Crystal  Space group  System  Theory  Remark  Substitution energy [eV]
Ga3Al2B3P8  P222  Si substituting for Ga (site 2 of 2), 1 in 6  HSE  doubtful  1.43
TiSn2O6  P42/mnm  N substituting for O (site 2 of 2), 1 in 24  SOGGA11  doubtful: it includes the strain energy of another functional's geometry  4.61
LaCr₄Al₈  C2/m  Cd replacing Al (CdAl) (14-fold site), 1-in-16 replacement  mBEEF  doubtful: it includes the strain energy of another functional's geometry  0.96
Nb₂Pd  P4/nmm  Ta replacing Nb (TaNb) (next to 13 Nb and 1 Pd), 1-in-16 replacement  GGA-PBEsol  -  -0.01
Ba₅Ga₂Al₃Sn  P-6m2  Tl replacing Ga (TlGa), 1-in-6 replacement  MS0  doubtful: it includes the strain energy of another functional's geometry  -0.02
CoTl₂GeO₆  R3  Sn replacing Tl (SnTl) (site 2 of 2), 1-in-8 replacement  r²SCAN  -  -2.15
TiAg₃Zn₁₂  P4/mmm  Cd replacing Ag (CdAg) (site 1 of 2), 1-in-6 replacement  r²SCAN+SOC  doubtful: it includes the strain energy of another functional's geometry  0.54
tantalum tetrachloride  C2/m  Nb replacing Ta (NbTa), 1-in-12 replacement  HSE06+D3(BJ)  -  0.10
In3GaAs4  Pmm2  Pb substituting for In (site 2 of 2), 1 in 12  PET-OMAD-S (machine-learned potential)  -  1.04
Zr₃TaSi₂  Fmm2  Nb replacing Ta (NbTa), 1-in-6 replacement  r²SCAN  -  -0.11
ordered Sn₀.₂₅Ge₀.₇₅  R-3m  Al replacing Sn (AlSn), 1-in-8 replacement  GGA-PBEsol  -  0.02
Mg₂CuGaSe₄  I-42m  I replacing Se (ISe), 1-in-20 replacement  PBEsol+D3(BJ)  doubtful: it includes the strain energy of another functional's geometry  1.11
In₅Al₂P₇  P1  Ga replacing In (GaIn) (site 3 of 5), 1-in-10 replacement  MACE-MPA-0 (machine-learned potential)  -  -0.36
ScTa₂Al₄  I4/mmm  Hf replacing Ta (HfTa), 1-in-8 replacement  LAK  doubtful: it includes the strain energy of another functional's geometry  0.29
Cu3Au-type PtNi₃  -  Ca replacing Pt (CaPt), 1-in-8 replacement  GGA-PBEsol  -  1.37
Hf₃Fe₂In₃  P31m  Ga replacing In (GaIn), 1-in-9 replacement  GGA-PBEsol  -  -0.40